In experiments on ScPO4 (I41/amd), the density is 3.7 g/cm³ (tetragonal). DFT (r2SCAN) gives zircon-type scandium orthophosphate in No. 141 a mass density of 3.69 g cm⁻³, an energy relative to the most stable decomposition products of -151 meV/atom and an atomisation energy per atom of 6.29 eV atom⁻¹. DFT (r2SCAN) gives CoTa2Si2 in No. 12 a mass density of 11.37 g cm⁻³, an energy relative to the most stable decomposition products of 37 meV/atom, an atomisation energy per atom of 6.59 eV atom⁻¹ and a total DOS at the Fermi energy of 0.28 per eV per atom. DFT (r2SCAN) gives ZrHf2C3 in No. 164 a mass density of 10.56 g cm⁻³, an energy relative to the most stable decomposition products of 3 meV/atom, an atomisation energy per atom of 7.93 eV atom⁻¹ and a total DOS at the Fermi energy of 0.12 per eV per atom. DFT (r2SCAN) predicts that SnNb6Sb in No. 200 has a mass density of 8.94 g cm⁻³, an energy relative to the most stable decomposition products of -2 meV/atom, an atomisation energy per atom of 5.85 eV atom⁻¹ and a total DOS at the Fermi energy of 1.11 per eV per atom. DFT (r2SCAN) predicts that Zn2Y2Te in No. 166 has a mass density of 5.98 g cm⁻³, an energy relative to the most stable decomposition products of 5 meV/atom, an atomisation energy per atom of 3.59 eV atom⁻¹ and a total DOS at the Fermi energy of 0.77 per eV per atom. DFT (r2SCAN) predicts that Y5ZrN6 in C2/m has a mass density of 6.09 g cm⁻³, an energy relative to the most stable decomposition products of -10 meV/atom, an atomisation energy per atom of 6.56 eV atom⁻¹ and a total DOS at the Fermi energy of 0.13 per eV per atom. DFT (r2SCAN) gives ordered In0.5Al0.5N in No. 33 a mass density of 5.54 g cm⁻³, an energy relative to the most stable decomposition products of 14 meV/atom and an atomisation energy per atom of 4.74 eV atom⁻¹. DFT (r2SCAN) gives ZrHfSc in No. 63 a mass density of 7.46 g cm⁻³, an energy relative to the most stable decomposition products of 29 meV/atom, an atomisation energy per atom of 5.35 eV atom⁻¹ and a total DOS at the Fermi energy of 0.87 per eV per atom. DFT (r2SCAN) predicts that IrNi7 in No. 225 has a mass density of 11.22 g cm⁻³, an energy relative to the most stable decomposition products of 16 meV/atom, an atomisation energy per atom of 4.95 eV atom⁻¹ and a total DOS at the Fermi energy of 1.27 per eV per atom. DFT (r2SCAN) predicts that ordered YTe0.25Se0.75 in No. 194 has a mass density of 5.93 g cm⁻³, an energy relative to the most stable decomposition products of 6 meV/atom, an atomisation energy per atom of 5.20 eV atom⁻¹ and a total DOS at the Fermi energy of 0.38 per eV per atom. DFT (r2SCAN) gives AgCaSi2 in No. 11 a mass density of 4.21 g cm⁻³, an atomisation energy per atom of 3.90 eV atom⁻¹ and a total DOS at the Fermi energy of 0.176 per eV per atom. Experiment gives Ba3ZnTa2O9 (P-3m1) a density of 7.92 g/cm³ (1:2 ordered hexagonal perovskite, theoretical density from lattice parameters). DFT (r2SCAN) gives 1:2 ordered perovskite barium zinc tantalum oxide a mass density of 7.92 g cm⁻³, an energy relative to the most stable decomposition products of -45 meV/atom and an atomisation energy per atom of 6.38 eV atom⁻¹. DFT (r2SCAN) predicts that pyroxene-type GaBiO3 has a mass density of 7.79 g cm⁻³, an energy relative to the most stable decomposition products of 16 meV/atom and an atomisation energy per atom of 4.41 eV atom⁻¹. DFT (r2SCAN) gives V3SiC in No. 63 a mass density of 5.59 g cm⁻³, an energy relative to the most stable decomposition products of 26 meV/atom, an atomisation energy per atom of 5.89 eV atom⁻¹ and a total DOS at the Fermi energy of 0.58 per eV per atom. DFT (r2SCAN) gives Ga3CuZr2 in No. 8 a mass density of 7.49 g cm⁻³, an energy relative to the most stable decomposition products of -7 meV/atom, an atomisation energy per atom of 4.56 eV atom⁻¹ and a total DOS at the Fermi energy of 0.33 per eV per atom. DFT (r2SCAN) predicts that MoZnN2 in No. 186 has a mass density of 7.49 g cm⁻³, an energy relative to the most stable decomposition products of 8 meV/atom and an atomisation energy per atom of 4.60 eV atom⁻¹. r2SCAN+rVV10 predicts that BeSiSb2 in No. 122 has a mass density of 4.79 g cm⁻³, an energy relative to the most stable decomposition products of 39 meV/atom and an atomisation energy per atom of 3.53 eV atom⁻¹. DFT (r2SCAN) gives TaTi3C4 in No. 221 a mass density of 7.43 g cm⁻³, an energy relative to the most stable decomposition products of 0 meV/atom, an atomisation energy per atom of 7.52 eV atom⁻¹ and a total DOS at the Fermi energy of 0.21 per eV per atom. DFT (r2SCAN) predicts that Rh2B in No. 62 has a mass density of 10.45 g cm⁻³, an energy relative to the most stable decomposition products of 83 meV/atom, an atomisation energy per atom of 5.92 eV atom⁻¹ and a total DOS at the Fermi energy of 0.77 per eV per atom. DFT (r2SCAN) predicts that Sn2Au3Li3 in No. 160 has a mass density of 9.84 g cm⁻³, an energy relative to the most stable decomposition products of 4 meV/atom, an atomisation energy per atom of 3.14 eV atom⁻¹ and a total DOS at the Fermi energy of 0.23 per eV per atom. DFT (r2SCAN) gives PdPt2Si in No. 63 a mass density of 14.74 g cm⁻³, an energy relative to the most stable decomposition products of 29 meV/atom, an atomisation energy per atom of 5.61 eV atom⁻¹ and a total DOS at the Fermi energy of 0.41 per eV per atom. DFT (r2SCAN) predicts that ordered CdSe0.2S0.8 in No. 160 has a mass density of 4.90 g cm⁻³, an energy relative to the most stable decomposition products of 7 meV/atom and an atomisation energy per atom of 2.76 eV atom⁻¹. DFT (r2SCAN) predicts that Pb4Sc10N3 in No. 139 has a mass density of 6.73 g cm⁻³, an energy relative to the most stable decomposition products of 13 meV/atom, an atomisation energy per atom of 5.01 eV atom⁻¹ and a total DOS at the Fermi energy of 0.62 per eV per atom. DFT (r2SCAN) predicts that Au2Sr in No. 191 has a mass density of 10.47 g cm⁻³, an energy relative to the most stable decomposition products of -54 meV/atom, an atomisation energy per atom of 3.67 eV atom⁻¹ and a total DOS at the Fermi energy of 0.29 per eV per atom.